Simulation summary

| formula | space group | system | functional | remark | result |
|---|---|---|---|---|---|
| trigonal In4SSeTe2 | P3m1, No. 156 | - | r2SCAN+D3(BJ)-ATM+SOC | - | volume 32 Å³ per atom |
| monoclinic O7ScSi2Y | C2/m, No. 12 | C2 order with 67% unlike pairs | SevenNet-0 (machine-learned potential) | - | volume 13 Å³ per atom |
| KGaSe2 | I-42d | +2.4% biaxial strain in the (001) plane, other dimensions held | HSE06@PBE | - | computed band gap 2.4 eV |
| FeB-type SiTi | Pnma, No. 62 | +0.8% uniaxial strain along [010] | LAK | - | density of states within about 0.2 eV of the Fermi level 0.259 states/eV per atom |
| γ-GaSe | R3m | +2% biaxial strain in the (0001) plane, other dimensions held | PBE+D3(BJ) | - | mean distance to the nearest neighbour 2.482 Å; shortest distance from Ga to its first shell of neighbours 2.459 Å; longest distance from Ga to its first shell of neighbours 2.506 Å |
| trigonal AlHfN3Ti3 | P-3m1, No. 164 | +1% uniaxial strain along [0001], other dimensions held | PBEsol | - | computed band gap 0.0 eV |
| orthorhombic AlAsGaIn2P3 | Pmm2, No. 25 | at 3 GPa | HSE06@PBE | - | computed smallest direct gap 1.824 eV |
| CuAu-ordered Ga2PAs | P-4m2 | +1% biaxial strain in the (001) plane | PBE | doubtful | static permittivity 16 |